{"compound": "YZnGa5", "space_group": "P4/mmm", "method": "DFT (r2SCAN)", "electronic DOS in a window of about ±0.2 eV centered on the Fermi energy [states/eV per atom]": 0.288}
{"compound": "SrCo2In2", "space_group": "I4/mmm", "system": "at the lattice parameters of SrIr2In2", "method": "DFT (r2SCAN)", "electronic DOS in a window of about ±0.2 eV centered on the Fermi energy [states/eV per atom]": 0.839, "DOS spin polarization near EF [%]": -31.49, "maximum site-projected spin moment [μ_B]": 1.877}
{"compound": "BaPdZn2", "space_group": "R-3m", "method": "hybrid DFT (HSE06)", "V/N [Å^3/atom]": 25}
{"compound": "Mg2Pd3Si", "space_group": "R-3m", "method": "WC", "calculated bandgap energy [eV]": 0.0}
{"compound": "Ga4AlN2P3", "space_group": "R3m", "method": "DFT (r2SCAN)", "softest optical mode frequency at q = 0 (negative if unstable) [cm⁻¹]": 64.27}
{"compound": "Zr2Cu2Ag2InAl", "space_group": "P-4m2", "system": "at the lattice parameters of Zr2Pd2Ag2InAl", "method": "r2SCAN+SOC", "electronic DOS in a window of about ±0.2 eV centered on the Fermi energy [states/eV per atom]": 0.346}
{"compound": "zinc-blende CoN", "system": "uniaxial [110] strain of -3%", "method": "hybrid DFT (HSE06)", "remark": "without LO-TO splitting", "highest optical phonon frequency at Γ [cm⁻¹]": 709}
{"compound": "PbGe2SSe2", "space_group": "P-3m1", "method": "DFT (LDA)", "electronic DOS in a window of about ±0.2 eV centered on the Fermi energy [states/eV per atom]": 0.012}
{"compound": "CaO2", "space_group": "Pna2_1", "system": "-1% (001) biaxial strain", "method": "HSE06+BSE", "lowest direct exciton binding energy [eV]": 2.549, "photon energy of the first optically allowed exciton resonance [eV]": 5.115, "refractive index at 589 nm including excitonic effects": 1.869, "experiment": "unstrained CaO2 (tetragonal, I4/mmm): refractive index 1.895 (at 589 nm)"}
{"compound": "MgB", "space_group": "R-3m", "method": "DFT (r2SCAN)", "unit-cell parameter a [Å]": 3.123, "c [Å]": 17.94, "D_calc [g cm⁻³]": 2.309, "mean NN distance [Å]": 2.125}
{"compound": "Ca2RuGa3", "space_group": "R-3m", "method": "hybrid DFT (HSE06)", "calculated bandgap energy [eV]": 0.0}
{"compound": "K2SrSnS4", "space_group": "I-42m", "system": "-4.5% (001) biaxial strain", "method": "DFT (r2SCAN)", "V/N [Å^3/atom]": 25}